At the RPBE//r2SCAN+rVV10 level, the reaction Cl* + H* → HCl(g) (recombinative desorption) at neighbouring atoms of two dimers in one row (Si-Cl and Si-H) on clean Si(001)-(2×1) apart from the reaction site (surface cell area 2.36 nm²) (remark: r2SCAN+rVV10 missed its lab check on barriers; no saddle was found) shows an activation barrier of 2.03 eV.
According to optB88-vdW//r2SCAN+rVV10, the reaction SiMe2(nBu)(NMe2) → SiC8H21N(H)* (in which the surface's O-H bond parts, with what it took from the surface in brackets; SiMe2(nBu)(NMe2) = butyl(dimethylamino)dimethylsilane) on amorphous SiO2 with 4.1 OH per nm² (1.45 nm² cell) (remark: r2SCAN+rVV10 missed its lab check on barriers; one patch of a glass that a learned potential made; the saddle may be that of another motion; the slab has a lower form) has an E$_{TS}$ − E$_{IS}$, with the adsorbed state as initial state (IS) of 0.37 eV and a TS energy relative to separated reactants of -1.11 eV.